Calculated properties

Task: estimate the r2SCAN meta-GGA result for the (100) surface of CrNb2Se4 (C2/m, monoclinic) (top layer a half layer of Cr, then Se).
Answer: specific surface energy 0.72 J m⁻²

Task: estimate the r2SCAN meta-GGA result for the (110) surface of NiPt4 (I4/m, tetragonal) (top layer a half layer of Ni, then Pt).
Answer: specific surface energy 2.09 J m⁻²

Q: What does r2SCAN meta-GGA give for the (110) surface of Cu2GdO4 (C2/c, monoclinic) (top layer a half layer of Cu, then GdO)?
A: The specific surface energy is 1.94 J m⁻².

Task: estimate the r2SCAN meta-GGA result for the (100) surface of lisiguangite (BiCuPtS3) (top layer Bi, then Cu, 3 S, Bi, 2 Pt, Cu and 3 S).
Answer: specific surface energy 0.60 J m⁻²

Q: What does r2SCAN meta-GGA give for the (0001) surface of Co2Ir3 (R-3m, rhombohedral) (top layer Ir, then Co, Ir and Co)?
A: The specific surface energy is 1.74 J m⁻².

Task: estimate the r2SCAN+rVV10 result for the (001) surface of AgAs2In3Se2 (P-4m2, tetragonal) (top layer a half layer of Ag, then Se).
Answer: specific surface energy 0.31 J m⁻²

Q: What does r2SCAN meta-GGA give for the (0001) surface of alpha-strontium phosphate (R-3m, rhombohedral) (top layer Sr, then 3 O)?
A: The specific surface energy is 0.63 J m⁻².

Task: estimate the r2SCAN meta-GGA result for the (111) surface of Cu3O4Sr (Cmmm, orthorhombic) (top layer O, then Cu, O and SrCu).
Answer: specific surface energy 0.80 J m⁻²

Task: estimate the r2SCAN meta-GGA result for the (100) surface of CuO6Se2Sr (C2/c, monoclinic) (top layer O, then Se).
Answer: specific surface energy 0.21 J m⁻²

Q: What does r2SCAN meta-GGA give for the (101) surface of LaRh2Ge2 (I4/mmm) (ending in half a plane of La over Rh)?
A: The specific surface energy is 1.44 J m⁻².

Task: estimate the r2SCAN meta-GGA result for the (01-12) surface of SrMo6S8 (R-3) (ending in half a plane of S over Mo).
Answer: specific surface energy 0.59 J m⁻²

Q: What does r2SCAN+U give for the (131) surface of Ca5CoO6 (C2/m) (ending in Ca5CoO6 over Ca5CoO6)?
A: The specific surface energy is 0.76 J m⁻².

Q: What does r2SCAN meta-GGA give for the (10-11) surface of PuNi3-type Ir3Y (top layer a half layer of Y, then Ir)?
A: The specific surface energy is 2.13 J m⁻².

Task: estimate the r2SCAN meta-GGA result for the (110) surface of ordered Cd0.75Zn0.25O (Pmn21, orthorhombic) (top layer ZnO, then CdO).
Answer: specific surface energy 0.99 J m⁻²

Task: estimate the r2SCAN meta-GGA result for the (100) surface of dithorium oxide phosphate (Th2O(PO4)2) (Cmce, orthorhombic) (top layer 2 O, then Th2O5P2).
Answer: specific surface energy 0.56 J m⁻²

Task: estimate the r2SCAN meta-GGA result for the (100) surface of cubic gallium arsenide (top layer a half layer of Ga, then As).
Answer: specific surface energy 0.97 J m⁻²
Experiment gives GaAs (zinc-blende, F-43m) a surface energy of 0.86 J/m² ((110) face).

Q: What does r2SCAN meta-GGA give for the (001) surface of YPdAl (Pnma) (ending in Y over Pd)?
A: The specific surface energy is 1.53 J m⁻².

Q: What does r2SCAN meta-GGA give for the (101) surface of SrZn11 (I41/amd) (ending in half a plane of Zn over 2 Zn)?
A: The specific surface energy is 1.16 J m⁻².

Task: estimate the r2SCAN meta-GGA result for the (100) surface of CoNi8 (I4/mmm, tetragonal) (top layer a half layer of CoNi2, then 3 Ni).
Answer: specific surface energy 2.63 J m⁻²

Task: estimate the r2SCAN meta-GGA result for the (001) surface of Ca2INaO6 (P21/c, monoclinic) (top layer Ca, then O).
Answer: specific surface energy 1.23 J m⁻²

Q: What does r2SCAN+U give for the (001) surface of ZnMn2O4 (I41/amd) (ending in half a plane of Zn over Mn2O4)?
A: The specific surface energy is 0.97 J m⁻².

Task: estimate the r2SCAN meta-GGA result for the (103) surface of B2BaIr2 (I4/mmm, tetragonal) (top layer Ir, then B).
Answer: specific surface energy 1.36 J m⁻²

Task: estimate the r2SCAN+rVV10 result for the (112) surface of InAlSb2 (P-4m2) (ending in InAlSb2 over InAlSb2).
Answer: specific surface energy 0.64 J m⁻²

Q: What does r2SCAN meta-GGA give for the (111) surface of L12 Pt3Ti (Pm-3m, cubic) (top layer Pt3Ti, then Pt3Ti)?
A: The specific surface energy is 1.84 J m⁻².